Computed values

VOF [P41212], (001) surface, 7.6 Å film
functional: DFT (r2SCAN)
IP: 3.73 eV

GaAlSeS [P3m1], sheet, 2 ML
functional: r2SCAN+D3(BJ)
remark: doubtful
IP: 5.10 eV

cesium silver gallium chloride Cs2AgGaCl6 [Fm-3m], (110) slab, d_slab = 7.2 Å
functional: DFT (LDA)
IP: 6.74 eV

CdZn3Se2Te2 [Cm], (010) surface, 8.4 Å film
functional: DFT (PBEsol)
IP: 5.55 eV